{"formula": "NiAu2Sb6(11-20) surface", "sg": "P-31m", "case": "13.6 Å slab", "xc": "DFT (PBEsol)", "theoretical energy band gap [eV]": 0.00}